Simulation summary

Compound	Symmetry	Case	Method	Remark	Result
amorphous SiO2 surface with an OH density of 4.1 nm⁻²	-	reaction [C2H3O2]* + Ta(NMe2)5 → NMe2* + [C2H3O2]Ta(NMe2)4 (Ta(NMe2)5 = pentakis(dimethylamido)tantalum) at a full inhibitor layer of acetic acid (bound by AcOH + OH* → C2H3O2* + H2O; 3.4 per nm²), less one molecule per cell,, lateral cell area: 1.45 nm²	rev-vdW-DF2//r2SCAN+rVV10	not checked against measurements; an unconfirmed saddle; one patch of a glass that a learned potential made; the slab has a lower form	transition-state energy referenced to the reactants at infinite separation 0.75 eV; activation barrier from the adsorbed state 1.47 eV
Ga-doped monoclinic Hf0.5Zr0.5O2 (P21/c) with Ga on 12.5% of cation sites and charge-compensating vacancies on 3.12% of O sites	-	unstressed, disorder represented by a single Hf14Zr14Ga4O62 quasirandom cell	HSE06 hybrid DFT	-	one third of the trace of the static dielectric tensor at fixed strain 17.8; lowest principal static κ at fixed strain 15.9; ε2^S (static, ε1^S ≤ ε2^S ≤ ε3^S, principal values) 17.8; largest principal static relative permittivity ε^S 19.6
OH-terminated m-HfO2(-111) (terminal OH: 2.3 nm⁻², bridging OH: 2.3 nm⁻²)	-	Hf atom (bonded to 4 F, and to 2 O of the surface) of intact adsorbed HfF4, 0.76 nm⁻² coverage	r2SCAN+rVV10	-	minimum Hf–F bond length 1.91 angstrom; longest Hf–F bond length 2.07 angstrom; closest Hf–O contact distance to the surface 2.18 angstrom; largest Hf(adsorbate)–O(surface) bond distance 2.19 angstrom; height h above the top non-H atom of the adsorbate-free slab 0.9 angstrom
non-crystalline In–Ga–Zn oxide with [In]:[Ga]:[Zn] = 4:2:3	-	O atom (of a hydroxyl; neighbours Zn at 1.98 Å (which has 4 O), Zn at 2.05 Å (4 O), Zn at 2.06 Å (4 O); H at 0.989 Å; 0.99 Å from the defect) at interstitial H (charge +1; as a hydroxyl; nearest metals Zn at 2.3 Å, Zn at 2.4 Å, Zn at 2.8 Å, In at 2.9 Å and Zn at 2.9 Å)	r2SCAN with half a core hole	such values missed their lab check; a learned potential made the glass	O K-edge onset energy relative to that of the same atom in the defect-free cell 1.58 eV; shift of the intensity-weighted mean energy of the O K-edge absorption vs. the same atom with the defect absent 1.22 eV
reaction Rh(acac)3(g) + 9/2 N2H4(g) → Rh(s) + 9 HCN(g) + 6 CO(g) + 15 H2(g)	-	acac: acetylacetonate	r2SCAN+rVV10//rev-vdW-DF2	this method missed its lab check, putting depositions too far uphill	ΔE_elec of reaction 22.83 eV; reaction free energy at 200 °C with each gas at 1 bar 1.90 eV; reaction free energy at 300 °C with each gas at 1 bar -1.56 eV; reaction free energy at 400 °C with each gas at 1 bar -5.06 eV
4H-SiC(11-20) covered with hydrogen except at the reacting site	-	band of the rock of SiH3 bonded to C (mixed with the motion of the slab's own bonds; the higher in wavenumber of 2 such; one mode per cell) at the reacting site after the step SiH4(g) → SiH3* + H* (at two bonded surface atoms (bare Si and bare C)), lateral cell size 1.1 nm²	r2SCAN+rVV10	not checked against measurements; the product may have lower forms	IR band intensity per simulation cell (electric field along the surface normal) 0.0 km/mol
monoclinic ZnGaInO4	P2/m	Hg incorporated on the Ga sublattice, chemically ordered cations, lowest-energy relaxed structure in each charge state	HSE06 hybrid DFT	not checked against measurements	(0/−1) charge transition level above the VBM 1.20 eV; pressure coefficient of ε(0/-1) − EV 9 meV/GPa; pressure dependence of the (0/-1) level depth below EC, d(EC − ET)/dP 14 meV/GPa
amorphous Ga-Zn oxide (Ga:Zn = 2:1)	-	Zn atom (neighbours O at 1.96, 1.99, 2.08 and 2.32 Å; nearest metal Ga at 2.78 Å; 1.64 Å from the defect) at an O vacancy (charge +1; the missing O was bonded to 2 Ga and 1 Zn; nearest metals Zn at 1.6 Å, Ga at 1.7 Å, Ga at 2.7 Å, Ga at 3.2 Å and Ga at 3.5 Å)	r2SCAN meta-GGA	not checked against measurements; a learned potential made the glass; the isotropic part lacks core polarization; this form is never the stable one in HSE06	zinc-67 isotropic hyperfine constant 127 MHz; zinc-67 principal hyperfine parameter A of smallest magnitude 118 MHz; intermediate-magnitude ⁶⁷Zn A-tensor principal component 119 MHz; largest-magnitude ⁶⁷Zn A-tensor principal component 143 MHz
gas-phase dissociative electron attachment e⁻ + FeMe → Fe⁻ + CH3	-	-	CCSD(T)//ωB97X-D3(BJ)	not checked against measurements; spin-contaminated	thermochemical onset at 0 K 1.77 eV
amorphous TiO2 surface with an OH density of 4.1 nm⁻²	-	bis(2,4-dimethylpentadienyl)ruthenium adsorbed, lateral cell area: 1.46 nm²	transition-state theory on optB88-vdW//r2SCAN+rVV10	not checked against measurements; one patch of a glass that a learned potential made	Arrhenius desorption activation energy of the intact molecule at 250 °C 1.35 eV; log10(k_des/s⁻¹) for molecular desorption at 150 °C 1.6; log10(k_des/s⁻¹) for molecular desorption at 250 °C 4.7; log10(k_des/s⁻¹) for molecular desorption at 350 °C 6.8; log10(k_des/s⁻¹) for molecular desorption at 450 °C 8.3
Zr(NMe2)4 adsorbed on hydroxylated rutile SnO2(110), with 4.7 terminal OH and 4.7 bridging OH per nm²	-	coverage 0.78 per nm², reacted: ZrC8H26N4 (with H2 from the surface, on O)	r2SCAN+rVV10	not checked against measurements; depends on the slab's thickness; other products may be lower	E_ads for reactive adsorption from the gas phase (negative if exothermic) -3.48 eV
clean (0001) surface of ruthenium	-	reaction HfCp(NMe2)3 → C11H22HfN3* + H* (by C-H scission; HfCp(NMe2)3 = (cyclopentadienyl)tris(dimethylamido)hafnium) at a full inhibitor layer of HCOOH (bound by HCOOH → CHO2* + ½ H2; 7.6 per nm²), less one molecule per cell,, 1.57 nm² supercell, gas pressure 10 Pa	transition-state theory on rev-vdW-DF2//r2SCAN+rVV10	not checked against measurements; a product has no bond to the surface, and might desorb; an unconfirmed saddle; assumes that the H is carried off; the inhibitors move aside, over an unknown barrier; with estimated vibrations	log10 of the net rate per site in s⁻¹ at 150 °C, for this reaction in the absence of competing ones -7.1; log10 of the net rate per site in s⁻¹ at 250 °C, for this reaction in the absence of competing ones -7.1; log10 of the net rate per site in s⁻¹ at 350 °C, for this reaction in the absence of competing ones -7.0